Calculated properties

crystal, symmetry, case, method, least direct gap by G0W0 from r2SCAN [eV], excess of the least direct gap over the band gap by G0W0 from r2SCAN [eV]
RbLaS2, "R-3m, No. 166", start: r²SCAN, G0W0 from r²SCAN, 4.36, 0.26